DFT results

a-InGaZnO4 (low density, 5.53 g/cc), Ga atom (bonded to 4 O; 3.23 Å from the defect) at interstitial H (charge -1; as H on metal; nearest metals In at 1.9 Å, In at 2.0 Å, Zn at 2.2 Å, Ga at 3.2 Å and Zn at 3.3 Å) | LAK on r2SCAN geometries (remark: such values missed their lab check; a learned potential made the glass; usually not the lowest form at this charge) | NQCC C_Q for Ga-71 -10.3 MHz